Computed values

α-cristobalite SiO2(101) with 4.9 single silanols per nm², reaction Ga-O-H* + SiH3(NiPr2) → Ga-O-SiH3* + HNiPr2 (next cycle's ligand exchange; following O-H* + GaMe3 → O-GaMe2* + CH4 and then O-GaMe2* + H2O → O-GaMe(OH)* + CH4 and then O-GaMe(OH)* + H2O → O-Ga(OH)2* + CH4; the grafted Ga is bonded to one O and one OH of the surface), 1.63 nm² cell; transition-state theory on HSE06-D3(BJ)//r2SCAN+rVV10 (remark: r2SCAN+rVV10 missed its lab check on barriers; a barrierless path may exist; the reference surface relaxed to a lower form; the starting fragment isn't quite the equation's); log k (k in s⁻¹) for crossing the barrier from an intermediate, 100 °C: 1.4; log k (k in s⁻¹) for crossing the barrier from an intermediate, 200 °C: 3.6; log k (k in s⁻¹) for crossing the barrier from an intermediate, 300 °C: 5.0; log k (k in s⁻¹) for crossing the barrier from an intermediate, 400 °C: 6.1